First-principles data

| crystal | symmetry | case | functional | remark | result |
|---|---|---|---|---|---|
| zinc-blende ZnSe | #216 | interstitial Co | r2SCAN with HSE06 band edges | a lower state may be missing; a further charge may be stable | most positive stable charge 2 e; minimum stable charge q_min 0.00 e |
| YAG (Y3Al5O12) | Ia-3d | Zr on Al's site, on the 16a site with 6 O neighbours at a mean 1.92 Å | HSE | a lower state may be missing; a further charge may be stable; this method missed its lab check | most positive stable charge 1 e |